Simulation summary

gas-phase ligand exchange Ir(EtCp)(cod) + Al(CH3)3 → Ir(CH3)(cod) + Al(EtCp)(CH3)2, cod: 1,5-cyclooctadiene
functional: ωB97X-D3(BJ)
Ir-C distance (reacting bond in the first reactant): 2.21 Å
Ir-C Mayer bond order (reacting bond in the first reactant): 1.95
Hirshfeld charge on the Ir in the first reactant: 0.19 e
Al-C distance (reacting bond in the second reactant): 1.96 Å
Al-C Mayer bond order (reacting bond in the second reactant): 1.05
Hirshfeld charge on the Al in the second reactant: 0.59 e